Calculated properties

monoclinic C16H8MnN10O4 (No. 14) by r²SCAN+rVV10 -> theoretical minimum vertical gap between the valence and conduction bands 1.23 eV
VW3Cr2B4 (Amm2) by r²SCAN -> B 2p orbital occupancy per atom 2.6, occupied B 2p band centre relative to E_F -5.02 eV
rhombohedral TlNbO3 (No. 148) by r²SCAN+rVV10 -> electric field gradient (EFG) V_zz at thallium nuclei -4.09 ×10²¹ V/m², EFG asymmetry (Tl) 0.00, electric field gradient (EFG) V_zz at niobium nuclei 1.04 ×10²¹ V/m², EFG asymmetry (Nb) 0.00, abs(C_Q) for Nb 8.05 MHz, Nb NQR frequency ν_NQR (highest line) 1.34 MHz
rhombohedral TlInAl2Cl8 (No. 148) by r²SCAN+rVV10 -> Bader partial charge averaged over Tl sites 0.81 e, Bader partial charge averaged over In sites 0.86 e, Bader partial charge averaged over Al sites 2.46 e, Bader partial charge averaged over Cl sites -0.82 e
C9H21P (P-1) by r²SCAN+rVV10 shifted to the HSE06 gap -> long-wavelength index of refraction 1.63, ε_inf 2.66, n at 589 nm 1.65, Δn(λ → ∞) 0.024, Δn at 589 nm 0.026, Abbe number V_d 49
monoclinic Na4CoPd3O8 (No. 12) by r²SCAN+U -> VB effective density of states at 300 K 9.3e+19 per cm³, VB1–VB2 splitting in the spin channel of the VBM 0.13 eV, ΔE to VB top of opposite spin 0.06 eV
monoclinic Cu2CdB2O6 (No. 14) by r²SCAN+U -> Cu 3d orbital occupancy per atom 9.2, Cu 3d-band center vs. VBM (occupied states) -3.36 eV, Cd 4d orbital occupancy per atom 9.9, Cd 4d-band center vs. VBM (occupied states) -6.43 eV, B 2p orbital occupancy per atom 1.1, B 2p-band center vs. VBM (occupied states) -5.45 eV
Li3NpPu2Te6 (C2/m) by r²SCAN+rVV10 -> CBM effective mass 11.00 m₀